* KLuW2O8 (space group C2/c, #15): BLYP (remark: the highest polar mode's) frequency of the q = 0 transverse optical mode 873 1/cm
* zinc blende CuCl: DFT-PBE frequency of the q = 0 transverse optical mode 132 1/cm [experiment: zone-centre TO phonon 166 cm⁻¹ (zinc blende, 190 K, Raman)]
* tetragonal spinel ZnMn2O4: PBE0 (remark: the highest polar mode's) frequency of the q = 0 transverse optical mode 625 1/cm
* rock-salt NaCl (space group Fm-3m): PET-OMAD, harmonic, on a structure that the potential relaxed and DFT didn't frequency of the q = 0 transverse optical mode 167 1/cm [experiment: zone-centre TO phonon 162 cm⁻¹ (NaCl type)]
* CdTe: revPBE frequency of the q = 0 transverse optical mode 123 1/cm [experiment: zone-centre TO phonon 140 cm⁻¹ (single crystal, 293 K, polished on pitch, infrared reflectivity)]
* NaCl-type SrO: r²SCANh frequency of the q = 0 transverse optical mode 218 1/cm [experiment: zone-centre TO phonon 229 cm⁻¹]
* Na2Ti3O7 (space group P21/m, #11): PBE0 (remark: the highest polar mode's) frequency of the q = 0 transverse optical mode 936 1/cm
* c-ZrO2: LAK frequency of the q = 0 transverse optical mode 223 1/cm [experiment: zone-centre TO phonon 354 cm⁻¹ (fluorite)]
* rock-salt NaF (space group Fm-3m): PET-MAD, harmonic, on a structure that the potential relaxed and DFT didn't frequency of the q = 0 transverse optical mode 270 1/cm [experiment: zone-centre TO phonon 239 cm⁻¹ (rock-salt, neutron scattering)]
* GaAs: DFT-PBE frequency of the q = 0 transverse optical mode 252 1/cm [experiment: zone-centre TO phonon 266 cm⁻¹ (infrared absorption maximum)]
* beta-K2CrO4: PBE0 (remark: the highest polar mode's) frequency of the q = 0 transverse optical mode 994 1/cm
* LiNiPO4 (space group Pnma): B3LYP (remark: the highest polar mode's) frequency of the q = 0 transverse optical mode 1135 1/cm
* alpha-Sn: HSEsol frequency of the q = 0 transverse optical mode 199 1/cm, LO phonon frequency at Γ 199 1/cm [experiment: zone-centre TO phonon 196.7 cm⁻¹ (α, bulk sample, Raman), zone-centre LO phonon 197 cm⁻¹ (α-Sn, diamond structure, degenerate with TO)]
* spinel CdCr2O4 (space group Fd-3m): DFT (LDA) (remark: the highest polar mode's) frequency of the q = 0 transverse optical mode 602 1/cm
* cubic SrF2 (space group Fm-3m, #225): DFT-PBEsol frequency of the q = 0 transverse optical mode 213 1/cm [experiment: zone-centre TO phonon 217 cm⁻¹ (fluorite, infrared-active F1u mode)]
* rock-salt PbSe (space group Fm-3m): DFT-PBE frequency of the q = 0 transverse optical mode 30.9 1/cm [experiment: zone-centre TO phonon 44 cm⁻¹ (NaCl type, 77 K)]
* zinc blende BP: DFT-PBEsol frequency of the q = 0 transverse optical mode 812 1/cm [experiment: zone-centre TO phonon 799 cm⁻¹ (zincblende)]
* tiemannite (HgSe): PET-OMat, harmonic, on a structure that the potential relaxed and DFT didn't frequency of the q = 0 transverse optical mode 115 1/cm [experiment: zone-centre TO phonon 121 cm⁻¹ (cubic)]
* fluorite-type SrCl2 (space group Fm-3m, #225): BEEF-vdW frequency of the q = 0 transverse optical mode 122 1/cm [experiment: zone-centre TO phonon 141 cm⁻¹ (fluorite, F1u mode, infrared)]
* α-CsCl (space group Pm-3m, #221): DFT-r2SCAN frequency of the q = 0 transverse optical mode 94.6 1/cm [experiment: zone-centre TO phonon 99 cm⁻¹ (infrared reflectivity oscillator fit)]
* Cs2SO4 (space group Pnma): DFT-r2SCAN (remark: the highest polar mode's) frequency of the q = 0 transverse optical mode 1132 1/cm
* CsCl-type CsI (space group Pm-3m): PBE0 frequency of the q = 0 transverse optical mode 49.0 1/cm [experiment: zone-centre TO phonon 64.2 cm⁻¹ (CsCl type, infrared absorption)]
* ilmenite CoTiO3: B3LYP (remark: the highest polar mode's) frequency of the q = 0 transverse optical mode 683 1/cm
* rock salt RbCl: PBE+D3 frequency of the q = 0 transverse optical mode 115 1/cm [experiment: zone-centre TO phonon 116 cm⁻¹ (infrared reflectivity oscillator fit)]